Q: What does r2SCAN shifted to the HSE06 gap give for Be₂Ge₂As₃P (space group C2, #5)?
A: The 589 nm refractive index along an indicatrix axis inclined at 55° to a is 3.59, the index of refraction along b at a wavelength of 589 nm is 3.69 and the principal index of refraction at λ = 589 nm with vibration direction 28° from c is 3.73.

Task: estimate the r2SCAN shifted to the HSE06 gap + spin-orbit coupling result for KCa2NpO6 (space group R3).
Answer: ordinary-ray index of refraction at a wavelength of 589 nm 1.98 and refractive index at 589 nm for light polarized along c 1.95

Q: What does r2SCAN+rVV10 shifted to the HSE06 gap give for AuCN (space group P6mm, #183)?
A: The ordinary-ray index of refraction at a wavelength of 589 nm is 3.28 and the refractive index at 589 nm for light polarized along c is 2.68.

Task: estimate the r2SCAN+U+rVV10 shifted to the HSE06 gap result for CsWBr6 (space group R3m).
Answer: ordinary-ray index of refraction at a wavelength of 589 nm 2.20 and refractive index at 589 nm for light polarized along c 2.29

Q: What does r2SCAN+rVV10 shifted to the HSE06 gap give for BaLaInS4 (space group P21/m)?
A: The index of refraction along b at a wavelength of 589 nm is 2.41, the principal index of refraction at λ = 589 nm with vibration direction 51° from c is 2.45 and the 589 nm refractive index along an indicatrix axis inclined at 33° to a is 2.49.

Q: What does r2SCAN+rVV10 shifted to the HSE06 gap give for Al₂HgSrBr₈ (space group R3̄, #148)?
A: The ordinary-ray index of refraction at a wavelength of 589 nm is 1.88 and the refractive index at 589 nm for light polarized along c is 1.90.

Q: What does r2SCAN+rVV10 shifted to the HSE06 gap give for Hg₂KSeBr₈ (space group P1̄, #2)?
A: The 589 nm refractive index along an indicatrix axis inclined at 51° to a is 2.54, the refractive index at 589 nm in a direction 34° from the b axis is 2.61 and the principal index of refraction at λ = 589 nm with vibration direction 33° from c is 2.67.

Task: estimate the r2SCAN shifted to the HSE06 gap result for ZnK₂H₄ (space group Pnma, #62).
Answer: index of refraction for a-polarized light (589 nm) 1.74, index of refraction along b at a wavelength of 589 nm 1.74 and refractive index at 589 nm for light polarized along c 1.73

Q: What does r2SCAN+rVV10 shifted to the HSE06 gap give for CH₅FO₄PSc (space group P2₁2₁2₁, #19)?
A: The index of refraction for a-polarized light (589 nm) is 1.60, the index of refraction along b at a wavelength of 589 nm is 1.60 and the refractive index at 589 nm for light polarized along c is 1.61.

Task: estimate the r2SCAN+rVV10 shifted to the HSE06 gap result for NpTlNaCl₅ (space group C2/c, #15).
Answer: principal index of refraction at λ = 589 nm with vibration direction 3° from c 1.73, index of refraction along b at a wavelength of 589 nm 1.76 and n (λ = 589 nm, E nearly ⊥ bc) 1.78

Q: What does r2SCAN shifted to the HSE06 gap give for HfCrSc₂S₆ (space group R3, #146)?
A: The ordinary-ray index of refraction at a wavelength of 589 nm is 2.65 and the refractive index at 589 nm for light polarized along c is 2.37.

Q: What does r2SCAN+U shifted to the HSE06 gap give for CrYGeO₅ (space group Pbam, #55)?
A: The index of refraction for a-polarized light (589 nm) is 1.97, the index of refraction along b at a wavelength of 589 nm is 2.04 and the refractive index at 589 nm for light polarized along c is 2.03.

Task: estimate the r2SCAN+rVV10 shifted to the HSE06 gap result for CuRb₂Cl₅ (space group I4mm, #107).
Answer: ordinary-ray index of refraction at a wavelength of 589 nm 1.32 and refractive index at 589 nm for light polarized along c 0.98

Task: estimate the r2SCAN shifted to the HSE06 gap + spin-orbit coupling result for Bi₂TeSeI₂ (space group Pm, #6).
Answer: index of refraction along b at a wavelength of 589 nm 3.74, principal index of refraction at λ = 589 nm with vibration direction 20° from c 3.77 and 589 nm refractive index along an indicatrix axis inclined at 21° to a 3.90

Task: estimate the r2SCAN shifted to the HSE06 gap result for AmCs₄F₁₀ (space group C2/m, #12).
Answer: 589 nm refractive index along an indicatrix axis inclined at 22° to a 1.60, principal index of refraction at λ = 589 nm with vibration direction 21° from c 1.60 and index of refraction along b at a wavelength of 589 nm 1.68

Task: estimate the r2SCAN+U shifted to the HSE06 gap result for MoPaPb₂O₆ (space group C2/m, #12).
Answer: principal index of refraction at λ = 589 nm with vibration direction 38° from c 2.69, refractive index at 589 nm in a direction 28° from the b axis 2.74 and 589 nm refractive index along an indicatrix axis inclined at 12° to a 2.87

Task: estimate the r2SCAN shifted to the HSE06 gap result for PuLi₅O₆ (space group C2/m, #12).
Answer: refractive index n for 589 nm light polarised almost normal to the a–b plane 2.24, index of refraction along b at a wavelength of 589 nm 2.25 and 589 nm refractive index along an indicatrix axis inclined at 3° to a 2.26

Q: What does r2SCAN+rVV10 shifted to the HSE06 gap give for CsYHgSe3 (space group Cmcm)?
A: The index of refraction for a-polarized light (589 nm) is 2.65, the index of refraction along b at a wavelength of 589 nm is 2.48 and the refractive index at 589 nm for light polarized along c is 2.77.

Q: What does r2SCAN shifted to the HSE06 gap give for Mg₆Ge₂Si (space group Immm, #71)?
A: The index of refraction for a-polarized light (589 nm) is 4.74, the index of refraction along b at a wavelength of 589 nm is 4.75 and the refractive index at 589 nm for light polarized along c is 4.73.

Task: estimate the r2SCAN shifted to the HSE06 gap result for Li₆TeS₂ (space group I4/mmm, #139).
Answer: ordinary-ray index of refraction at a wavelength of 589 nm 2.10 and refractive index at 589 nm for light polarized along c 2.13

Q: What does r2SCAN shifted to the HSE06 gap give for PrSbO4 (space group P21/c)?
A: The 589 nm refractive index along an indicatrix axis inclined at 12° to a is 1.98, the principal index of refraction at λ = 589 nm with vibration direction 23° from c is 2.01 and the index of refraction along b at a wavelength of 589 nm is 2.03.

Q: What does r2SCAN+rVV10 shifted to the HSE06 gap give for LiPdPaTe3 (space group P21/m)?
A: The 589 nm refractive index along an indicatrix axis inclined at 26° to a is 3.33, the principal index of refraction at λ = 589 nm with vibration direction 18° from c is 3.99 and the index of refraction along b at a wavelength of 589 nm is 4.27.

Task: estimate the r2SCAN+U shifted to the HSE06 gap result for MnYBaO₄ (space group Pnma, #62).
Answer: index of refraction for a-polarized light (589 nm) 2.25, index of refraction along b at a wavelength of 589 nm 1.86 and refractive index at 589 nm for light polarized along c 2.31

Task: estimate the r2SCAN shifted to the HSE06 gap result for CdAg₂GeS₄ (space group I4̄2m, #121).
Answer: ordinary-ray index of refraction at a wavelength of 589 nm 2.62 and refractive index at 589 nm for light polarized along c 2.87

Task: estimate the r2SCAN shifted to the HSE06 gap result for NaBa3Y3Si6O20 (space group Ama2).
Answer: index of refraction for a-polarized light (589 nm) 1.68, index of refraction along b at a wavelength of 589 nm 1.69 and refractive index at 589 nm for light polarized along c 1.69

Task: estimate the r2SCAN shifted to the HSE06 gap result for Na3P11 (space group Pbcn).
Answer: index of refraction for a-polarized light (589 nm) 2.66, index of refraction along b at a wavelength of 589 nm 2.88 and refractive index at 589 nm for light polarized along c 2.87

Task: estimate the r2SCAN shifted to the HSE06 gap result for Ca₃BN₃ (space group P4/mmm, #123).
Answer: ordinary-ray index of refraction at a wavelength of 589 nm 2.22 and refractive index at 589 nm for light polarized along c 2.71

Task: estimate the r2SCAN shifted to the HSE06 gap result for Na₂C₂ (space group I4₁/acd, #142).
Answer: ordinary-ray index of refraction at a wavelength of 589 nm 1.69 and refractive index at 589 nm for light polarized along c 1.58

Q: What does r2SCAN shifted to the HSE06 gap give for Na2Nb2Se3S (space group P3m1)?
A: The ordinary-ray index of refraction at a wavelength of 589 nm is 4.40 and the refractive index at 589 nm for light polarized along c is 3.11.

Task: estimate the r2SCAN+rVV10 shifted to the HSE06 gap result for In₄MnCdS₈ (space group P4̄, #81).
Answer: ordinary-ray index of refraction at a wavelength of 589 nm 2.48 and refractive index at 589 nm for light polarized along c 2.46

Q: What does r2SCAN+rVV10 shifted to the HSE06 gap give for Rb₅AsS₄Cl₂ (space group Amm2, #38)?
A: The index of refraction for a-polarized light (589 nm) is 1.81, the index of refraction along b at a wavelength of 589 nm is 1.80 and the refractive index at 589 nm for light polarized along c is 1.80.

Task: estimate the r2SCAN+U+rVV10 shifted to the HSE06 gap result for CoNi₅Br₁₂ (space group C2/m, #12).
Answer: refractive index at 589 nm normal to the ab plane 2.09, index of refraction along b at a wavelength of 589 nm 2.17 and index of refraction for a-polarized light (589 nm) 2.17